Simulation summary

| formula | symmetry | case | functional | remark | result |
|---|---|---|---|---|---|
| Cr4Mg | I4/m | - | r2SCAN meta-GGA | - | N(E) within ~0.2 eV of EF 0.789 states/eV per atom |
| Mo2GaC | R3m, rhombohedral | - | GAM | - | N(E) within ~0.2 eV of EF 0.538 states/eV per atom; average Fermi velocity 4.536 10⁵ m/s |
| Cs2NaTiCl6 | Fm-3m, cubic | at 1.5 GPa | SOGGA11 | doubtful: the average over energy may be far from the value at the Fermi level itself, and can even change the other way | N(E) within ~0.2 eV of EF 0.823 states/eV per atom |
| CuMg3O4 | R-3m, rhombohedral | - | DFT (PBEsol) | - | N(E) within ~0.2 eV of EF 0.512 states/eV per atom; spin polarisation in the vicinity of the Fermi level -99.99 %; largest on-site spin moment 0.629 μ_B |
| Rh4Cu2In2BC | I4/mmm, tetragonal | +6.75% shear strain between [110] and [001] | AM05 | - | N(E) within ~0.2 eV of EF 0.331 states/eV per atom |
| PdNSe2F6 | Cmmm, orthorhombic | - | HSE06+D3(BJ) | doubtful: the k-mesh, or the interpolation on it, may be too coarse | N(E) within ~0.2 eV of EF 0.055 states/eV per atom |
| LuScSb | I4/mmm, tetragonal | - | r2SCAN meta-GGA | - | N(E) within ~0.2 eV of EF 1.155 states/eV per atom; Voigt–Reuss–Hill shear modulus 42.88 GPa; Young's modulus (Voigt–Reuss–Hill average) 108.3 GPa; elastic constant C11 111.6 GPa; elastic constant C12 52.83 GPa; elastic constant C13 52.35 GPa |
| Ti3Mo | Cmcm, orthorhombic | - | r2SCAN meta-GGA | doubtful: the average over energy may be far from the value at the Fermi level itself, and can even change the other way | N(E) within ~0.2 eV of EF 1.316 states/eV per atom |